Computed values

BaPbTiSnO₆ in F4̄3m; DFT (PBE); highest zone-centre vibration of the computed cell 739.2 cm⁻¹
Ga₂Al₂SbAs₃ in R3m; PET-MAD-S 1.6 (machine-learned potential); highest zone-centre vibration of the computed cell 373.9 cm⁻¹
fluorite MgF₂ in Fm3̄m; PBE+D3; highest zone-centre vibration of the computed cell 459.9 cm⁻¹
inverse perovskite Ti₃AlN; PET-OMat-S (machine-learned potential); highest zone-centre vibration of the computed cell 634.1 cm⁻¹
Zn4Se3S in P-43m; DFT (PBE); highest zone-centre vibration of the computed cell 268.8 cm⁻¹; energy of mixing from ZnS and ZnSe in the F-43m structure 7.340 meV/atom
ordered AlAs₀.₅P₀.₅ in P2₁/m; DFT-LDA; highest zone-centre vibration of the computed cell 427.5 cm⁻¹; energy of mixing from AlP and AlAs in the R-3m structure 12.02 meV/atom
rock salt KBr; DFT (r2SCAN); highest zone-centre vibration of the computed cell 126.0 cm⁻¹
Ca6SiCO2 in Fm-3m; DFT (PBEsol); highest zone-centre vibration of the computed cell 441.1 cm⁻¹
A15 Nb₃Pb; DFT (PBEsol); highest zone-centre vibration of the computed cell 188.1 cm⁻¹
ordered In₀.₂₅Ga₀.₇₅S, sheet; PET-MAD-S 1.6 (machine-learned potential); highest zone-centre vibration of the computed cell 361.2 cm⁻¹; energy of mixing from GaS and InS as such sheets 20.54 meV/atom
Tl3Ag in Fm-3m; DFT (PBEsol); highest zone-centre vibration of the computed cell 74.56 cm⁻¹
KRb₃Na₄Te₄ in P4̄3m; SevenNet-0+D3(BJ) (machine-learned potential); highest zone-centre vibration of the computed cell 137.1 cm⁻¹
MgAl in Pmma; DFT-LDA (remark: doubtful); highest zone-centre vibration of the computed cell 320.5 cm⁻¹
zinc-blende HgSe in F-43m; DFT (r2SCAN); highest zone-centre vibration of the computed cell 164.9 cm⁻¹
CsKAgInBr6 in F-43m; DFT (PBEsol); highest zone-centre vibration of the computed cell 175.3 cm⁻¹
ordered SnSe₀.₅S₀.₅ in P4/mmm; revPBE; highest zone-centre vibration of the computed cell 89.10 cm⁻¹
K₄Na₄O₂ICl₃ in Amm2; MACE-MPA-0 (machine-learned potential); highest zone-centre vibration of the computed cell 426.7 cm⁻¹
AlN in F4̄3m; WC; highest zone-centre vibration of the computed cell 705.5 cm⁻¹
CaGe₂Sn₃O₆ in Cm; MACE-MPA-0 (machine-learned potential); highest zone-centre vibration of the computed cell 483.0 cm⁻¹
Zr2HfNbO8 in I-42m; SevenNet-0 (machine-learned potential); highest zone-centre vibration of the computed cell 609.6 cm⁻¹
In₃Ga₃Sb₂As₄ in Cm; DFT (r2SCAN); highest zone-centre vibration of the computed cell 237.0 cm⁻¹; energy of mixing from InGaSb2 and InGaAs2 in the R3m structure 17.05 meV/atom
Cu₃AgI₄ in P4̄3m; WC; highest zone-centre vibration of the computed cell 164.9 cm⁻¹; energy of mixing from CuI and AgI in the F-43m structure 7.820 meV/atom
ordered ScAs₀.₅P₀.₅ in P4/mmm; DFT-LDA; highest zone-centre vibration of the computed cell 304.9 cm⁻¹; energy of mixing from ScAs and ScP in the Fm-3m structure 11.20 meV/atom
Zn2CdS3 in Cmc21; DFT (PBE); highest zone-centre vibration of the computed cell 311.9 cm⁻¹; energy of mixing from CdS and ZnS in the P63mc structure 4.106 meV/atom
K₂SeS₂ in Cmc2₁; r2SCAN+D3(BJ); highest zone-centre vibration of the computed cell 377.0 cm⁻¹; energy of mixing from K2S3 and K2Se3 in the Cmc21 structure -6.258 meV/atom
AgAuCu2Al8 in C222; EAM (force field) (remark: doubtful: it relaxed to a cell whose proportions differ from the given one's by over 8%); highest zone-centre vibration of the computed cell 304.2 cm⁻¹; energy of mixing from AuCuAl4 and AgCuAl4 in the Cmme structure 2.238 meV/atom
Hf3ZrO8 in I-42m; DFT (r2SCAN); highest zone-centre vibration of the computed cell 717.8 cm⁻¹; energy of mixing from ZrO2 and HfO2 in the P42/nmc structure 0.375 meV/atom
Cd4Te3Se in P-43m; PBE+D3(BJ); highest zone-centre vibration of the computed cell 168.0 cm⁻¹; energy of mixing from CdTe and CdSe in the F-43m structure 9.379 meV/atom
Pb3Sn3S3TeSe2 in Cm; DFT (PBEsol); highest zone-centre vibration of the computed cell 180.2 cm⁻¹; energy of mixing from PbSnSSe and PbSnSTe in the R3m structure 6.762 meV/atom
Sr₂CaReS₆ in I4/m; PET-OMat-S (machine-learned potential); highest zone-centre vibration of the computed cell 390.2 cm⁻¹
Sn₂SiGeO₈ in Pm; rigid-ion Morse (force field); highest zone-centre vibration of the computed cell 928.3 cm⁻¹; energy of mixing from SnSiO4 and SnGeO4 in the Pmn21 structure 3.175 meV/atom
LaYScAlO₆ in I4̄; SevenNet-l3i5 (machine-learned potential); highest zone-centre vibration of the computed cell 730.8 cm⁻¹